{"formula": "orthorhombic In4AlGaAs6", "sg": "#21", "xc": "PET-MAD-S 1.6 (machine-learned potential)", "bulk elastic modulus [GPa]": 59}
{"formula": "rhombohedral B2NP", "sg": "#160", "xc": "PET-OMAD-S (machine-learned potential)", "volume per atom [Å3/atom]": 8.7}